| Compound | Case | Functional | Remark | Result |
|---|---|---|---|---|
| α-cristobalite SiO2(101) with 4.9 single silanols per nm² | reaction O-Si(NMe2)3* + NH3 → O-Si(NH2)(NMe2)2* + HNMe2 (co-reactant's ligand exchange; following O-H* + Si(NMe2)4 → O-Si(NMe2)3* + HNMe2; the grafted Si is bonded to one O of the surface), 1.63 nm² cell | transition-state theory on HSE06-D3(BJ)//r2SCAN+rVV10 | r2SCAN+rVV10 missed its lab check on barriers; a higher saddle may lie on the way | log10 reaction rate (s⁻¹ per free site, from the gas, 1 Torr, 100 °C) -13.3; log10 reaction rate (s⁻¹ per free site, from the gas, 1 Torr, 200 °C) -10.4; log10 reaction rate (s⁻¹ per free site, from the gas, 1 Torr, 300 °C) -8.5; log10 reaction rate (s⁻¹ per free site, from the gas, 1 Torr, 400 °C) -7.2; log10 k for the surface reaction of the adsorbed reactant (k in s⁻¹, 100 °C) -11.5; log10 k for the surface reaction of the adsorbed reactant (k in s⁻¹, 200 °C) -6.9 |
| hydrogen-terminated silicon (111) with one Si-H bond per top-layer atom | etch step Br2(g) → Br (on a further Si) + Br (on a further Si), with the surface's Si-Si parted, and Si-H formed (the first reaction of Br2 near the Ge-Si back bond of (*Si)GeBr3), 1.15 nm² cell | transition-state theory on rev-vdW-DF2//r2SCAN+rVV10 | r2SCAN+rVV10 missed its lab check on barriers; another bond may react more easily | log10 reaction rate (s⁻¹ per free site, from gas, 1 Torr, 25 °C) -3.9; log10 reaction rate (s⁻¹ per free site, from gas, 1 Torr, 250 °C) -1.5; log10 reaction rate (s⁻¹ per free site, from gas, 1 Torr, 600 °C) -0.1; log₁₀ of the surface reaction rate constant k (s⁻¹) from the adsorbed state at 25 °C -0.4; log₁₀ of the surface reaction rate constant k (s⁻¹) from the adsorbed state at 250 °C 4.9; log₁₀ of the surface reaction rate constant k (s⁻¹) from the adsorbed state at 600 °C 7.6 |
| Ge(111) with one H bonded to every outermost Ge atom | etch step (*Ge)3GeBr + HF(g) → (*Ge)2GeBrF + *GeH (HF breaking the Ge-Ge back bond), 1.25 nm² cell | transition-state theory on r2SCAN+rVV10 | this method missed its lab check on barriers | log10 of the rate per empty site in s⁻¹ for gas-phase reactant at 1 Torr crossing the barrier at 25 °C -28.2; log10 of the rate per empty site in s⁻¹ for gas-phase reactant at 1 Torr crossing the barrier at 250 °C -14.8; log10 of the rate per empty site in s⁻¹ for gas-phase reactant at 1 Torr crossing the barrier at 600 °C -7.5; log10 k (k in s⁻¹) at 25 °C, starting from the adsorbed state -23.3; log10 k (k in s⁻¹) at 250 °C, starting from the adsorbed state -8.1; log10 k (k in s⁻¹) at 600 °C, starting from the adsorbed state -0.1 |
| F/NH-terminated β-Si3N4(0001) (6.0 F/nm², 6.0 NH/nm²) | etch step (*N)2(*NH)SiF + H2O(g) → (*N)(*NH)SiF(OH) + *NH (H2O breaking the Si-N back bond (to *N)), 1.50 nm² cell | transition-state theory on rev-vdW-DF2//r2SCAN+rVV10 | r2SCAN+rVV10 missed its lab check on barriers | log10 reaction rate (s⁻¹ per free site, from gas, 1 Torr, 25 °C) -20.1; log10 reaction rate (s⁻¹ per free site, from gas, 1 Torr, 250 °C) -10.9; log10 reaction rate (s⁻¹ per free site, from gas, 1 Torr, 600 °C) -5.8; log₁₀ of the surface reaction rate constant k (s⁻¹) from the adsorbed state at 25 °C -16.4; log₁₀ of the surface reaction rate constant k (s⁻¹) from the adsorbed state at 250 °C -4.9; log₁₀ of the surface reaction rate constant k (s⁻¹) from the adsorbed state at 600 °C 1.2 |
| C(100)-(2×1):H diamond with one H per dimer C | etch step (*C)2(*CH)CH + H2O(g) → (*C)2(*CH)C(OH) + H2(g) (H2O replacing H), 1.01 nm² cell | transition-state theory on RPBE//r2SCAN+rVV10 | r2SCAN+rVV10 missed its lab check on barriers | log10 reaction rate (s⁻¹ per free site, from gas, 1 Torr, 25 °C) -66.2; log10 reaction rate (s⁻¹ per free site, from gas, 1 Torr, 250 °C) -35.7; log10 reaction rate (s⁻¹ per free site, from gas, 1 Torr, 600 °C) -19.2 |